Hf3Si, thin (111)-oriented layer, ~7 Å thick, outermost Hf replaced by Ni / PBEsol / mean distance to the nearest neighbour: 2.445 Å / height between the outermost atoms: 4.267 Å / distance from a replaced site to the nearest atom of the rest of the film: 2.326 Å
WCr5 (C2/m), (110) surface, 11.0 Å film / r2SCAN / mean distance to the nearest neighbour: 2.372 Å / distance between the film's outermost nuclei: 9.668 Å / shortest distance between two atoms: 2.241 Å
orthorhombic NiFe4Mn (010) (Amm2, No. 38), 5.7 Å thick layer / PBEsol / mean distance to the nearest neighbour: 2.333 Å / distance between the film's outermost nuclei: 4.707 Å / shortest distance between two atoms: 2.219 Å
triclinic SnPdAg2F8 (110) (P-1, No. 2), 3.7 Å thick layer / r2SCAN / mean distance to the nearest neighbour: 2.050 Å / distance between the film's outermost nuclei: 2.833 Å / shortest distance between two atoms: 1.959 Å
orthorhombic Rh5Sc6Ge (001) (Immm, No. 71), 13.7 Å thick layer / r2SCAN / mean distance to the nearest neighbour: 2.724 Å / distance between the film's outermost nuclei: 11.71 Å / shortest distance between two atoms: 2.614 Å
tetragonal CuAgLa2 (110) (P4/mmm, No. 123), 7.9 Å thick layer / r2SCAN / mean distance to the nearest neighbour: 3.087 Å / distance between the film's outermost nuclei: 5.256 Å / shortest distance between two atoms: 2.934 Å
LaCuGa (P-62m), (10-10) surface, 12.2 Å film / r2SCAN / mean distance to the nearest neighbour: 2.765 Å / distance between the film's outermost nuclei: 11.16 Å / shortest distance between two atoms: 2.616 Å
In3Au2, thin (0001)-oriented layer, ~13 Å thick, outermost In replaced by Sn / PBEsol / mean distance to the nearest neighbour: 2.762 Å / height between the outermost atoms: 11.01 Å / distance from a replaced site to the nearest atom of the rest of the film: 2.696 Å
trigonal PbLiRbCl6 (11-20) (P312, No. 149), 13.2 Å thick layer / HSE06 / mean distance to the nearest neighbour: 2.527 Å / distance between the film's outermost nuclei: 13.12 Å / shortest distance between two atoms: 2.171 Å
MgCaSrP2, thin (110)-oriented layer, film thickness ~8 Å, plane indexed on the ordered lattice, Cd replacing the outermost Ca atoms / PBEsol / mean distance to the nearest neighbour: 2.622 Å / height between the outermost atoms: 6.848 Å / distance from a replaced site to the nearest atom of the rest of the film: 2.470 Å
Ga2Rh2Y, thin (100)-oriented layer, film thickness ~8 Å, plane indexed on the ordered lattice, Al replacing the outermost Ga atoms / PBEsol / mean distance to the nearest neighbour: 2.537 Å / height between the outermost atoms: 7.205 Å / distance from a replaced site to the nearest atom of the rest of the film: 2.402 Å
cubic SnAgMg (110) (F-43m, No. 216), 13.7 Å thick layer / r2SCAN / mean distance to the nearest neighbour: 2.771 Å / distance between the film's outermost nuclei: 11.65 Å / shortest distance between two atoms: 2.736 Å
tetragonal diiron boride (Fe2B) (I4/mcm, No. 140), (100) surface plane, 7.5 Å thick layer / PBEsol / mean distance to the nearest neighbour: 2.083 Å / distance between the film's outermost nuclei: 6.472 Å / shortest distance between two atoms: 2.078 Å
orthorhombic CoMn (100) (Pmma, No. 51), 7.8 Å thick layer / PBEsol / mean distance to the nearest neighbour: 2.318 Å / distance between the film's outermost nuclei: 5.751 Å / shortest distance between two atoms: 2.295 Å
tetragonal ZnCo3 (110) (P4/mmm, No. 123), 5.3 Å thick layer / r2SCAN / mean distance to the nearest neighbour: 2.456 Å / distance between the film's outermost nuclei: 3.932 Å / shortest distance between two atoms: 2.412 Å
Sr2Pt2Al3 (C2/m), (100) surface, 14.6 Å film / r2SCAN / mean distance to the nearest neighbour: 2.684 Å / distance between the film's outermost nuclei: 12.97 Å / shortest distance between two atoms: 2.478 Å
Cs2Rb2HgBi2 (R-3m), (11-20) surface, 15.9 Å film / HSE06 / mean distance to the nearest neighbour: 3.358 Å / distance between the film's outermost nuclei: 13.30 Å / shortest distance between two atoms: 2.752 Å
tetragonal Cu2Ag2Co (101) (I4/mmm, No. 139), 8.1 Å thick layer / r2SCAN / mean distance to the nearest neighbour: 2.534 Å / distance between the film's outermost nuclei: 7.261 Å / shortest distance between two atoms: 2.446 Å
tetragonal NiTiHf2 (110) (P4/mmm, No. 123), 4.4 Å thick layer / r2SCAN / mean distance to the nearest neighbour: 2.557 Å / distance between the film's outermost nuclei: 2.259 Å / shortest distance between two atoms: 2.501 Å
rhombohedral strontium zinc oxide (SrZnO2) (R-3m, No. 166), (11-20) surface plane, 7.6 Å thick layer / HSE06 / mean distance to the nearest neighbour: 1.918 Å / distance between the film's outermost nuclei: 5.706 Å / shortest distance between two atoms: 1.744 Å
Sn3Ni2, thin (0001)-oriented layer, ~12 Å thick, outermost Sn replaced by Al / PBEsol / mean distance to the nearest neighbour: 2.515 Å / height between the outermost atoms: 9.972 Å / distance from a replaced site to the nearest atom of the rest of the film: 2.498 Å
melilite-type Y2Be2SiO7 (100), 3.6 Å thick layer / HSE06 / mean distance to the nearest neighbour: 1.649 Å / distance between the film's outermost nuclei: 2.327 Å / shortest distance between two atoms: 1.513 Å
orthorhombic Ir2TbB2 (010) (Fddd, No. 70), 9.2 Å thick layer / PBEsol / mean distance to the nearest neighbour: 2.186 Å / distance between the film's outermost nuclei: 7.920 Å / shortest distance between two atoms: 1.969 Å
tetragonal CuCo2Hf3 (110) (P4/mmm, No. 123), 4.4 Å thick layer / r2SCAN / mean distance to the nearest neighbour: 2.478 Å / distance between the film's outermost nuclei: 2.277 Å / shortest distance between two atoms: 2.434 Å
rhombohedral Ga3InN2Sb2 (11-20) (R3m, No. 160), 5.7 Å thick layer / r2SCAN / mean distance to the nearest neighbour: 2.206 Å / distance between the film's outermost nuclei: 4.986 Å / shortest distance between two atoms: 1.861 Å
Ba2YS3, (010) film, about 13 Å thick (on the ordered crystal's own axes), with O for the outermost S / PBEsol / mean distance to the nearest neighbour: 2.627 Å / height between the outermost atoms: 10.54 Å / distance from a replaced site to the nearest atom of the rest of the film: 2.158 Å
orthorhombic yttrium sulfide (Y2S3) (Pnma, No. 62), (010) surface plane, 7.7 Å thick layer / HSE06 / mean distance to the nearest neighbour: 2.641 Å / distance between the film's outermost nuclei: 7.778 Å / shortest distance between two atoms: 2.586 Å
RuRh8 (I4/mmm), (100) surface, 16.0 Å film / r2SCAN / mean distance to the nearest neighbour: 2.611 Å / distance between the film's outermost nuclei: 14.55 Å / shortest distance between two atoms: 2.551 Å
Ba2Ir2BGe2 (C2/m), (010) surface, 8.6 Å film / r2SCAN / mean distance to the nearest neighbour: 2.398 Å / distance between the film's outermost nuclei: 6.910 Å / shortest distance between two atoms: 1.935 Å
rhombohedral TaZr3C2N2 (11-20) (R-3m, No. 166), 6.4 Å thick layer / r2SCAN / mean distance to the nearest neighbour: 2.144 Å / distance between the film's outermost nuclei: 4.763 Å / shortest distance between two atoms: 2.045 Å
cubic PdRhScMg (110) (F-43m, No. 216), 8.9 Å thick layer / r2SCAN / mean distance to the nearest neighbour: 2.674 Å / distance between the film's outermost nuclei: 7.141 Å / shortest distance between two atoms: 2.586 Å
orthorhombic NiPd6Co2 (001) (Fmmm, No. 69), 11.4 Å thick layer / PBEsol / mean distance to the nearest neighbour: 2.523 Å / distance between the film's outermost nuclei: 9.580 Å / shortest distance between two atoms: 2.464 Å